DFT results

- Ba7Ga3O2 (barium gallium oxide) (Cmmm): HSE06 hybrid DFT density of states within about 0.4 eV of the Fermi energy 0.520 states/eV per atom
- Au-Ag-Sn compound Au15AgSn4 (P4/mmm): DFT (PBEsol) density of states within about 0.4 eV of the Fermi energy 0.357 states/eV per atom, Hill-averaged shear modulus G_H 5.09 GPa, Young's modulus (Voigt–Reuss–Hill average) 15.08 GPa, C11 146.5 GPa, C12 122.4 GPa, C13 128.6 GPa
- Co2AgS4 (cobalt silver sulfide) (Fd-3m), at a pressure of 5 GPa: MS1 density of states within about 0.4 eV of the Fermi energy 0.396 states/eV per atom
- RhCo3Ni2Ga6 (I4/mmm), on the lattice of RhCo3Ni2Al6: r2SCAN meta-GGA density of states within about 0.4 eV of the Fermi energy 0.335 states/eV per atom, spin polarization near the Fermi level 13.11 %
- In7PBi4Sb2 (R3m): DFT (PBEsol) density of states within about 0.4 eV of the Fermi energy 0.124 states/eV per atom
- CoNi3Si8 (Cmmm): r2SCAN meta-GGA density of states within about 0.4 eV of the Fermi energy 0.167 states/eV per atom
- Fe7SnAl4 (P-3m1), on the lattice of Fe7GaAl4: HSE06 hybrid DFT density of states within about 0.4 eV of the Fermi energy 0.289 states/eV per atom, spin polarization near the Fermi level -40.25 %, maximum spin magnetic moment on a single atom 2.977 μ_B
- Hf3NbO8 (hafnium niobium oxide) (Cmmm): DFT (PBEsol) (remark: doubtful: a missing or small moment may come from starting with too little spin, or none) density of states within about 0.4 eV of the Fermi energy 0.402 states/eV per atom
- Ti2Pt3S3Se7 (P3m1), shear strain of +5.4% between the [11-20] and [1-100] directions: MS-PBEl density of states within about 0.4 eV of the Fermi energy 0.215 states/eV per atom
- BaCa2Ag3O6 (barium calcium silver oxide) (C2/m): optB88-vdW density of states within about 0.4 eV of the Fermi energy 0.169 states/eV per atom
- Mn4Co8Sn3Si (R-3m): DFT (PBEsol) density of states within about 0.4 eV of the Fermi energy 0.426 states/eV per atom, maximum spin magnetic moment on a single atom 3.160 μ_B
- NbZrW2C4 (niobium zirconium tungsten carbide) (P2/m): HSE06 hybrid DFT density of states within about 0.4 eV of the Fermi energy 0.282 states/eV per atom
- Cr-Al compound CrAl4 (I4/m), treated as non-magnetic: HSE06 hybrid DFT density of states within about 0.4 eV of the Fermi energy 0.381 states/eV per atom
- Pd2As (palladium arsenide) (Cmc21), -3.6% biaxial (001) strain at constant perpendicular cell length: r2SCAN meta-GGA density of states within about 0.4 eV of the Fermi energy 0.320 states/eV per atom, E_strain 39.05 meV atom⁻¹, mean in-plane stress σ_∥ (positive = tensile) -12.65 GPa
- SnHg2STe2 (C2/m), on the lattice of SnPb2STe2: HSE06 hybrid DFT density of states within about 0.4 eV of the Fermi energy 0.247 states/eV per atom
- Y4Ir7Si6 (yttrium iridium silicide) (Im-3m): r2SCAN+SOC density of states within about 0.4 eV of the Fermi energy 0.383 states/eV per atom